Computed values

1. rhombohedral ZrSnO₃ [#160], biaxially strained by +1% in the (0001) plane: r²SCAN static dielectric constant 23.3
2. diamond (carbon), biaxially strained by +0.5% in the (111) plane: GGA-PBEsol static dielectric constant 5.9; vs experimental value: unstrained C (cubic, Fd-3m): static permittivity = 5.7